DFT results

formula, system, theory, remark, result
Ga-Zn-O in the amorphous phase (Ga:Zn at. ratio 1:1), "O atom (bonded to 1 Ga and 2 Zn; 3.04 Å from the defect) at an O vacancy holding one H (charge -1; as H on metal; the missing O was bonded to 2 Ga and 1 Zn; nearest metals Zn at 1.7 Å, Ga at 1.7 Å, Ga at 2.1 Å, Zn at 3.4 Å and Ga at 3.5 Å)", LAK on r2SCAN geometries, such values missed their lab check; a learned potential made the glass; metals trap two of the electrons, quadrupole coupling C_Q of ¹⁷O 3.48 MHz
gallium nitride (GaN), "Li(Ga)–In(Ga) complex, charge 0, spin 1, about C1 symmetry, nucleus: Ga with 4 N at 1.91 to 1.96 Å, 1.96 Å from the atom with the most spin", r2SCAN on HSE06 geometries, -, quadrupole coupling eQVzz/h of ⁶⁹Ga 14.0 MHz; net spin on the atom (in its Voronoi cell) -0.005 electrons